First-principles data

formula & system & method & remark & ¹⁷O quadrupolar coupling constant C_Q [MHz] & electric field gradient asymmetry parameter \\
\hline
In-Ga-Zn oxide (amorphous, 3:1:1 metal atomic ratio) & O atom (of a hydroxyl; neighbours Zn at 2.10 Å (which has 5 O), In at 2.21 Å (4 O), In at 2.30 Å (6 O); H at 0.968 Å; 0.97 Å from the defect) at interstitial H (charge -1; as a hydroxyl; nearest metals Zn at 2.4 Å, Zn at 2.7 Å, In at 2.7 Å, In at 2.9 Å and In at 2.9 Å) & LAK on r2SCAN geometries & such values missed their lab check; a learned potential made the glass; metals trap two of the electrons, and in HSE06 such forms are almost never as stable as charge +1; includes a lasting rearrangement of the glass & -6.59 & 0.23 \\